First-principles data

r²SCAN gives GeHf2N in P63/mmc, #194 a unit-cell parameter a of 3.241 Å, a lattice constant c of 13.35 Å, a calculated density of 12.13 g cm⁻³ and a nearest-neighbor distance averaged over all atoms of 2.388 Å.